DFT results

DFT (r2SCAN) gives KCu3O2(AsO4)2 (space group C2/m) a mean atoms-in-molecules (AIM) basin volume for K of 20.4 Å^3, a mean atoms-in-molecules (AIM) basin volume for Cu of 8.6 Å^3, a mean atoms-in-molecules (AIM) basin volume for As of 8.2 Å^3 and a mean atoms-in-molecules (AIM) basin volume for O of 14.7 Å^3.